HfNiZn11 (P-1), neutral Zn vacancy (next to 2 Ni and 8 Zn), 26-atom cell by vdW-DF2 => D(E) averaged from about 0.4 eV below to about 0.4 eV above EF 0.370 states/eV per atom
Co5RhTi2 (I4/mmm), Mn at the Co position (next to 8 Co and 4 Ti), 1 in 20 by PBEsol => D(E) averaged from about 0.4 eV below to about 0.4 eV above EF 1.298 states/eV per atom, max. atomic spin moment ms 2.507 Bohr magnetons